DFT results

GW (G0W0 from PBE) predicts that intermetallic VMn$_3$ (Pm-3m, No. 221) has a calculated electronic band gap of 0.00 eV.
GGA-PBEsol gives the strontium tin fluoride Sr$_2$SnF$_8$ (C2/m, No. 12) a static dielectric constant κ of 6.8.